DFT results

Formula, System, Functional, Remark, Result
clean RuAl(110), "surface Ru atom (bonded to 6 Al and 4 Ru, and to O of the adsorbate; 0.1 Å above the adsorbate-free surface's top heavy atom; one of 4 alike) beside intact adsorbed RuO4, areal coverage of 1.00 per square nanometer", r²SCAN ΔSCF on r²SCAN+rVV10 geometries, "its lab check passed, but had no case like this; partly dissociated, with a bond stretched by over 18%; its calibration, in a metal, may not carry over; at best metastable, as a reacted form is lower", "Ru 3d5/2 binding energy (referenced to the Fermi level, calibrated to one measured line) 278.95 eV"
clean Ru(0001) surface, "surface Ru atom (bonded to H and 9 Ru, and to C of the adsorbate; level with the adsorbate-free surface's top heavy atom) beside reacted EtI (split into C2H5 (on Ru) and I (on Ru)), areal coverage of 0.99 per square nanometer", PBEsol ΔSCF on r²SCAN+rVV10 geometries, "its lab check passed, but had no case like this; other products may be lower", "Ru 3d5/2 binding energy (referenced to the Fermi level, calibrated to one measured line) 279.80 eV; Ru 3d5/2 core-level shift with respect to the substrate line -0.19 eV"